According to SevenNet-0 (machine-learned potential), ordered PbS0.25Se0.5Te0.25 [P2/m] has a lowest optical phonon at the zone centre (negative if imaginary) of -44.88 cm⁻¹.
At the SevenNet-l3i5+D3(BJ) (machine-learned potential) level, ordered MoS0.5SeTe0.5 [Pm] ((001) plane strained biaxially by +2%) shows an energy relative to the unstrained cell of 8.863 meV/atom and a mean in-plane stress, positive in tension of 3.401 GPa.
At the PET-MAD-S 1.6 (machine-learned potential) level, Al2PAs [P-4m2] (at 4 GPa) shows a volume of 20.7 Å³/atom.
At the MGGAC level, Hf2PtSe4Te2 [P3m1] (remark: doubtful: so small a gap may close between the k-points) shows a theoretical band gap of 0.09 eV.
According to r²SCAN, Cu4InMn [F-43m] (uniaxially strained by +1% along [110]) has a volume of 13.8 Å³/atom.
According to HSE, AlMgNiRu [F-43m] has a density of states within about 0.2 eV of the Fermi level of 0.278 states/eV per atom, a mean Fermi velocity of 8.282 10⁵ m/s, a shear modulus (Hill average) of 97.41 GPa, a Young's modulus (Hill average) of 242.5 GPa, an elastic constant C11 of 272.0 GPa and an elastic constant C12 of 101.4 GPa.
At the r²SCAN level, CaMgZn2Al [I-4m2] shows a density of states within about 0.2 eV of the Fermi level of 0.462 states/eV per atom.
According to r²SCAN, BrCClP2Sr2 [Cm] has a volume of 28.4 Å³/atom.
According to r²SCAN, IrSi [P4/nmm] has a density of states within about 0.2 eV of the Fermi level of 0.607 states/eV per atom.
At the r²SCAN level, CoV2 [I4/mcm] shows a density of states within about 0.2 eV of the Fermi level of 1.079 states/eV per atom.
At the DD-RSH-CAM level, F4La2O2Sr [I4/mmm] shows a theoretical band gap of 6.18 eV.
According to r2SCAN+D3(BJ), Pt2SSe3 [Cm] (at 6 GPa) has a volume of 18.2 Å³/atom.
According to HSE, YSc2InN [P4/mmm] (+1.5% uniaxial strain along [110]) (remark: without LO-TO splitting) has a top optical phonon of 480 cm-1.
At the GGA-PBEsol level, NbV5 [C2/m] shows a density of states within about 0.4 eV of the Fermi level of 1.556 states/eV per atom.
At the GFN1-xTB (tight binding) level, MoNb3S8 [R3m] ((0001) plane strained biaxially by -3%) (remark: doubtful: it relaxed to a cell whose proportions differ from the given one's by over 8%) shows a volume of 15.3 Å³/atom.
At the r²SCAN level, LaHfAs [P4/nmm] shows a phonon-limited resistivity at 300 K of 41.6 μΩ cm.